Formula & Space group & Method & Remark & Total magnetic moment per atom [μB/atom] \\
\hline
Ba3Zr2O7 & I4/mmm & r2SCAN0 & - & 0.00 \\
tetragonal BeHgSi$_2$Sb$_4$ & I$\bar{4}$ & r²SCAN & - & 0.00 \\
orthorhombic Y$_2$HfS$_5$ & Pnma & r2SCAN+rVV10 & - & 0.00 \\
cubic Zr$_3$TaC$_4$ & Pm$\bar{3}$m & r²SCAN & - & 0.00 \\
cubic ScSn$_3$ & Pm$\bar{3}$m & r²SCAN & - & 0.00 \\
CaLa3Si8 & P-4m2 & r²SCAN & - & 0.00 \\
GdYCo4B4 & P4/mmm, no. 123 & r²SCAN & the magnetic order is undecided & 0.00 \\
monoclinic TlCu$_2$Se$_3$ & Cc & HSE06 & - & 0.00 \\
trigonal Mg$_5$CdS$_6$ & P31m & r²SCAN & - & 0.00 \\
Sr5Al5Sn & P-6m2 & r²SCAN & - & 0.00 \\
trigonal LiCu$_5$I$_6$ & P3m1 & r2SCAN+rVV10 & - & 0.00 \\
tetragonal CaCu$_9$Ga$_4$ & I4/mcm & r²SCAN & - & 0.00 \\
La3Re2O10 & C2/m & r²SCAN & the magnetic order is undecided & 0.07 \\
gamma-Si3N4 & Fd-3m & r²SCAN & - & 0.00 \\
rhombohedral Bi$_2$SnSe$_4$ & R$\bar{3}$m & rev-vdW-DF2 & - & 0.00 \\
monoclinic SrPt$_2$As$_2$ & P2$_1$/c & r2SCAN+rVV10 & - & 0.00 \\
orthorhombic Gd$_3$NbO$_7$ & Cmcm & r²SCAN & the magnetic order is undecided & 0.00 \\
tetragonal Ag$_2$MgSnS$_4$ & P$\bar{4}$2m & r²SCAN & - & 0.00 \\
calcite-type NiCO$_3$ & - & r2SCAN+U & - & 0.00 \\
rhombohedral La$_2$Al$_2$Ge$_3$ & R$\bar{3}$m & r²SCAN & - & 0.00 \\
monoclinic ZnBe$_2$Se$_3$ & Cc & r2SCAN+rVV10 & - & 0.00 \\
tetragonal Li$_2$ZnSnSe$_4$ & I$\bar{4}$2m & r2SCAN+rVV10 & - & 0.00 \\
trigonal RaCo$_2$(PO$_4$)$_2$ & P$\bar{3}$ & r2SCAN+U & - & 0.00 \\
trigonal SrMg$_2$N$_2$ & P$\bar{3}$m1 & r²SCAN & - & 0.00 \\